Computed values

- Ba-Ag-Sn compound Ba5Ag2Sn (Fmmm, orthorhombic): WC DOS near EF (about ±0.4 eV) 0.856 states/eV per atom
- ordered Ba0.25Ca0.75Al2 (P3m1, trigonal), Ti-on-Ca substitution (next to 12 Al, 3 Ba and 1 Ca), 1 in every 9 substituted: vdW-DF-cx DOS near EF (about ±0.4 eV) 0.525 states/eV per atom, spin polarization P close to the Fermi level -0.01 %, total spin moment per cell 0.751 μ_B, largest on-site spin moment 0.649 μ_B
- platinum sesquisulfide (Pt2S3) (R-3m, rhombohedral): optB88-vdW DOS near EF (about ±0.4 eV) 0.259 states/eV per atom
- Ta2V2GeSi (P4mm, tetragonal), In-on-Ge substitution, 1 in every 4 substituted: HSE06 DOS near EF (about ±0.4 eV) 0.360 states/eV per atom